Simulation summary

ωB97X-D3(BJ) predicts that the reactant complex of the gas-phase oxidative addition Rh(EtCp) + CH3OH → RhH(CH3O)(EtCp) (triplet state) has a S − ΣS(free reactants) at 298 K, 1 bar of -156.3 J/(mol K), a q_Hirshfeld (first reactant fragment) of -0.16 e and an integrated spin density on the atoms of reactant 1 of 1.95.

ωB97X-D3(BJ) predicts that the prereactive complex in the gas-phase abstraction reaction of O atoms with Zn(C2H5)2 forming Zn(CH3CH)(C2H5) and OH (triplet state) has a S − ΣS(free reactants) at 298 K, 1 bar of -98.4 J/(mol K), a Zn···O separation in the additional bonding contact between the reactants of 1.83 Å, a Zn-O Mayer bond order (extra bond between the reactants) of 0.89, a q_Hirshfeld (first reactant fragment) of 0.35 e and an integrated spin density on the atoms of reactant 1 of 1.04.

ωB97X-D3(BJ) predicts that the exit-channel complex of the gas-phase MoOCl3 + Zn(C2H5)2 → MoO(C2H5)Cl2 + Zn(C2H5)Cl ligand exchange (doublet state) has a S − ΣS(free reactants) at 298 K, 1 bar of -189.0 J/(mol K), a Cl···Zn separation in the additional bonding contact between the reactants of 2.35 Å, a Cl-Zn Mayer bond order (extra bond between the reactants) of 0.46, a q_Hirshfeld (first reactant fragment) of -0.15 e and an integrated spin density on the atoms of reactant 1 of 0.96.

ωB97X-D3(BJ) gives the precursor complex in the gas-phase ligand metathesis of CuI with BCl3 giving CuCl and BCl2I (S = 0) a S − ΣS(free reactants) at 298 K, 1 bar of -128.7 J/(mol K) and a q_Hirshfeld (first reactant fragment) of -0.21 e.

ωB97X-D3(BJ) gives the reactant complex of the gas-phase ligand exchange Co(CH2CHCH2)(CO)3 + AlI3 → CoI(CO)3 + Al(CH2CHCH2)I2 (singlet) a S − ΣS(free reactants) at 298 K, 1 bar of -198.6 J/(mol K), a Co···Al separation in the additional bonding contact between the reactants of 2.58 Å, a Co-Al Mayer bond order (extra bond between the reactants) of 0.41 and a q_Hirshfeld (first reactant fragment) of 0.35 e.

ωB97X-D3(BJ) gives the reactant complex of the gas-phase oxygen transfer Cu(hfac) + N2O → CuO(hfac) + N2 (singlet; hfac: hexafluoroacetylacetonate) a S − ΣS(free reactants) at 298 K, 1 bar of -138.1 J/(mol K), a Cu···N separation in the additional bonding contact between the reactants of 1.90 Å, a Cu-N Mayer bond order (extra bond between the reactants) of 0.38 and a q_Hirshfeld (first reactant fragment) of -0.08 e.

ωB97X-D3(BJ) predicts that an intermediate of the gas-phase ligand exchange Ti(N(CH3)2)2Cl2 + BH3 → TiH(N(CH3)2)Cl2 + BH2N(CH3)2 (singlet, with both the old and the new bonds) has a S − ΣS(free reactants) at 298 K, 1 bar of -190.2 J/(mol K), a Ti···B separation in the additional bonding contact between the reactants of 2.22 Å, a Ti-B Mayer bond order (extra bond between the reactants) of 0.40, a Ti···H separation in the additional bonding contact between the reactants of 2.02 Å, a Ti-H Mayer bond order (extra bond between the reactants) of 0.21 and a q_Hirshfeld (first reactant fragment) of 0.14 e.

ωB97X-D3(BJ) gives the reactant complex of the gas-phase protolysis W((CH3)3CN)2(N(CH3)2)2 + HCOOH → W((CH3)3CN)2(N(CH3)2)(HCOO) + HN(CH3)2 (S = 0) a S − ΣS(free reactants) at 298 K, 1 bar of -169.4 J/(mol K) and a q_Hirshfeld (first reactant fragment) of 0.10 e.

ωB97X-D3(BJ) predicts that the reactant complex of the gas-phase reaction Ru(cyclo[CHCHCHCHN])(EtCp) + SiF(OSiH3)3 → Ru(cyclo[CHCHCHCHN])F + Si(OSiH3)3(cyclo[C(CH2CH3)CHCHCHCH]) (singlet; second reactant: a molecular model of a fluoride; surface modeled: silica) has a S − ΣS(free reactants) at 298 K, 1 bar of -198.2 J/(mol K) and a q_Hirshfeld (first reactant fragment) of 0.10 e.

ωB97X-D3(BJ) gives the product complex (PC) of the gas-phase protolysis reaction PtF6 + (CH3)2NNH2 → Pt(CH3N(CH3)NH)F5 + HF (triplet state) a S − ΣS(free reactants) at 298 K, 1 bar of -128.8 J/(mol K), a q_Hirshfeld (first reactant fragment) of -0.54 e and an integrated spin density on the atoms of reactant 1 of 1.09.

ωB97X-D3(BJ) gives the product complex of the gas-phase protolysis MnCp2 + HCOOH → Mn(HCOO)Cp + CpH (sextet) (remark: a ground state's spin is unsure) a S − ΣS(free reactants) at 298 K, 1 bar of -148.4 J/(mol K).

ωB97X-D3(BJ) gives the reactant complex of the gas-phase ligand exchange MoO2Br2 + Ga(CH3)3 → MoO2(CH3)Br + Ga(CH3)2Br (singlet) a S − ΣS(free reactants) at 298 K, 1 bar of -157.3 J/(mol K) and a q_Hirshfeld (first reactant fragment) of 0.14 e.